Simulation summary

Task: estimate the r2SCAN ΔSCF result for an N atom (bonded to 5 Ta at 2.07 to 2.70 Å; 3.2 Å from the defect's centre; in the electrode's outer plane) at C on O's site (2.2 Å into the monoclinic HfO2(001) from the electrode's outer plane) in a stack of TaN(001)/m-HfO₂(001)/TaN(001) MIM structure (remark: atoms' shifts narrowly missed their lab check; one small model of the interface; the stack has a lower, rebuilt form).
Answer: core-level N 1s binding-energy shift (relative to the same atom without the defect) -0.45 eV